DFT (r2SCAN) run on tetragonal ordered Ba0.5Sr0.5O (P4/mmm) finished: formation enthalpy = -2.81 eV/atom
DFT (r2SCAN) run on hexagonal V16N17 (P-6m2) finished: area-weighted mean surface energy from the Wulff construction = 1.31 J m⁻², surface area fraction of the dominant form on the equilibrium crystal shape = 71 %, equilibrium morphology flatness = 4.44, elongation of the Wulff polyhedron = 1, sphericity of the Wulff shape = 0.63, E_form (5 nm NP) = -1.122 eV/atom
DFT (r2SCAN) run on RhPtGe2 (P21/m) finished: average volume per atom = 15.7 A^3/atom
DFT (r2SCAN) run on monoclinic Sb2O5 (antimony pentoxide) (C2/c) finished: bulk modulus = 151 GPa